| Formula | Symmetry | System | Theory | Result | measured |
|---|---|---|---|---|---|
| cubic PdSe2 | - | at 4 gigapascals | DFT (r2SCAN) | lattice constant a 6.156 Å; density 7.527 g/cm³; mean distance to the nearest neighbour 2.450 Å; shortest distance from Se to its first shell of neighbours 2.385 Å; longest distance from Se to its first shell of neighbours 2.580 Å; change in volume -3.854 % | PdSe2 (distorted pyrite-type orthorhombic, Pbca) at ambient pressure: density = 6.77 g/cm³ |
| Au2ZnSiSe4 | #31 | uniaxially strained by -1% along [001] | DFT (r2SCAN) | lattice constant a 7.818 Å; lattice constant b 7.476 Å; lattice constant c 6.667 Å; density 6.846 g/cm³; mean distance to the nearest neighbour 2.360 Å; shortest distance from Zn to its first shell of neighbours 2.432 Å | - |
| K2Au2ZrTe4 | #21 | C222 chemical order, 100% hetero-pairs | DFT (PBEsol) | lattice constant a 6.299 Å; lattice constant b 14.29 Å; lattice constant c 6.296 Å; density 6.293 g/cm³; mean distance to the nearest neighbour 2.963 Å | - |
| In2CuMnS4 | #38 | - | DFT (PBEsol) | lattice constant a 3.972 Å; lattice constant b 7.908 Å; lattice constant c 11.12 Å; density 4.530 g/cm³; mean distance to the nearest neighbour 2.365 Å | - |
| CuO | #131 | - | DFT (r2SCAN) | lattice constant a 2.899 Å; lattice constant c 5.135 Å; density 6.120 g/cm³; mean distance to the nearest neighbour 1.936 Å; shortest distance from O to its first shell of neighbours 1.936 Å; longest distance from O to its first shell of neighbours 1.936 Å | CuO (C2/c): density = 6.5 g/cm³ (298 K) |
| Al4NAs3 | #38 | at 6 gigapascals | DFT (r2SCAN) | lattice constant a 3.693 Å; lattice constant b 7.475 Å; lattice constant c 10.45 Å; density 3.992 g/cm³; mean distance to the nearest neighbour 2.151 Å; shortest distance from Al to its first shell of neighbours 1.943 Å | - |
| Sn2ZnCdTe4 | #156 | -1% isotropic strain within the (0001) plane | r2SCAN+rVV10 | lattice constant a 4.288 Å; lattice constant c 17.18 Å; density 5.619 g/cm³; mean distance to the nearest neighbour 2.762 Å; shortest distance from Te to its first shell of neighbours 2.593 Å; longest distance from Te to its first shell of neighbours 2.933 Å | - |
| Cd2Hg3ZnS6 | Cm | at 4 GPa | hybrid DFT (HSE06) | lattice constant a 14.98 Å; lattice constant b 4.032 Å; lattice constant c 9.654 Å; density 6.405 g/cm³; mean distance to the nearest neighbour 2.444 Å | - |
| Ta5Nb3 | #123 | +1.5% isotropic strain within the (001) plane | DFT (r2SCAN) | lattice constant a 3.355 Å; lattice constant c 13.02 Å; density 13.41 g/cm³; mean distance to the nearest neighbour 2.871 Å; shortest distance from Nb to its first shell of neighbours 2.868 Å; longest distance from Nb to its first shell of neighbours 2.878 Å | - |
| Nb12AlSi5C6 | #189 | - | DFT (r2SCAN) | lattice constant a 5.545 Å; lattice constant c 12.61 Å; density 6.696 g/cm³; mean distance to the nearest neighbour 2.311 Å | - |
| Fe3Ir2PdNi6 | #25 | - | DFT (PBEsol) | lattice constant a 3.587 Å; lattice constant b 3.615 Å; lattice constant c 10.82 Å; density 11.96 g/cm³; mean distance to the nearest neighbour 2.512 Å | - |
| Cs2NiRhS4 | #13 | uniaxially strained by -3% along [010] | DFT (r2SCAN) | lattice constant a 7.770 Å; lattice constant b 7.222 Å; lattice constant c 6.455 Å; density 5.262 g/cm³; mean distance to the nearest neighbour 2.629 Å; shortest distance from Cs to its first shell of neighbours 3.326 Å | - |